First-principles data

Formula, Space group, System, Theory, Remark, Emission width at 0 K (hole capture at charge -3) [eV]
4H-SiC, P63mc, "N on C's site next to a vacancy of Si, on the hexagonal site of C and the quasi-cubic site of Si, net spin 1 μB at charge -2 and 0 μB at charge -3", HSE, such values missed their lab check, 0.35